Simulation summary

Al3 Ga3 P2 Sb4 in P3m1; GAM (remark: without LO-TO splitting); top optical phonon: 409 cm⁻¹
Al2 Mo1 Pt1 in P4/mmm, -3% biaxial strain parallel to (001); PET-MAD-S 1.6 (machine-learned potential) (remark: without LO-TO splitting); top optical phonon: 404 cm⁻¹
Ge2 Mg1 Pd1 Sr1 in I-4m2, applied [100]–[001] shear of +3%; DFT-r2SCAN (remark: without LO-TO splitting); top optical phonon: 284 cm⁻¹
Cs2 H4 Pb1 in I4/mmm; vdW-DF2 (remark: without LO-TO splitting); top optical phonon: 832 cm⁻¹
Sb1 Te5 in P2/m, (001) in-plane biaxial strain of +3%, no out-of-plane cell relaxation; PET-OMAD-S (machine-learned potential) (remark: without LO-TO splitting); top optical phonon: 127 cm⁻¹
P1 Pt3 Sr1 in I4mm; MACE-MPA-0 (machine-learned potential) (remark: without LO-TO splitting); top optical phonon: 362 cm⁻¹
Na2 O2 Pd1 in R-3m; DFT-PBEsol (remark: without LO-TO splitting); top optical phonon: 389 cm⁻¹
V3PtN in Pm-3m; DFT-HSE06 (remark: without LO-TO splitting); top optical phonon: 740 cm⁻¹
Al2 As5 In5 Sb2 in R3m; DFT-PBEsol (remark: without LO-TO splitting); top optical phonon: 354 cm⁻¹
aluminium monotelluride in Fm-3m, at the lattice parameters of GaTe; DFT-HSE06 (remark: without LO-TO splitting); top optical phonon: 118 cm⁻¹
N4 Ti4 Zr1 in I4/m, -4.5% biaxial strain parallel to (001); DFT-r2SCAN (remark: without LO-TO splitting); top optical phonon: 700 cm⁻¹
D03 triiron aluminide; DFT-HSE06 (remark: doubtful: the run may have ended in a false, metastable or unconverged electronic or spin state; without LO-TO splitting); top optical phonon: 274 cm⁻¹